Calculated properties

According to DFT (PBEsol), CaPbHf₂O₆ in Pmm2, No. 25 has a maximum zone-centre vibrational frequency of the computational cell of 786.9 cm^-1.
At the DFT (PBEsol) level, a (111) slab of Co (about 10 Å thick, with Pt for the outermost Co) shows a mean nearest-neighbour distance of 2.435 Å, a separation of the outermost nuclei along the surface normal of 8.441 Å and a nearest-neighbour distance from a substitution site to the rest of the slab of 2.655 Å.
According to DFT (PBE), the (100) surface of Y2Sc2InN5 in C2/m (19.2 Å film) has a work function φ of 3.12 eV.
At the DFT (PBEsol) level, Cs₂SeBr₆ in Fm3̄m, No. 225 shows a volume of 33.8 Å³ per atom.
At the HSE06@PBE level, the (11-20) surface of NaSbSSe in R3m (4.1 Å film) shows a calculated energy band gap of 2.54 eV.
At the optB88-vdW level, the (112̄0) surface of FePd in R3̄m, No. 166 (9.3 Å film) shows a density of states within about 0.2 eV of the Fermi energy of 0.874 states/eV per atom, a DOS spin polarization near EF of -66.32 % and a maximum spin magnetic moment on a single atom of 2.978 Bohr magnetons.
At the DFT (PBE) level, YAlO₃ in R32, No. 155 (remark: doubtful: it includes the strain energy of another functional's geometry) shows a formation energy of -3.08 eV/atom. Measurements on YAlO3 (perovskite, Pnma) find a formation enthalpy of -1813.4 kJ/mol (298 K).
At the PET-MAD-S 1.6 (machine-learned potential) level, neutral Li_Mg in LiCaMg₂ in P4/mmm, No. 123 (32-atom cell, from the pure elements) shows an E_form of 0.14 eV.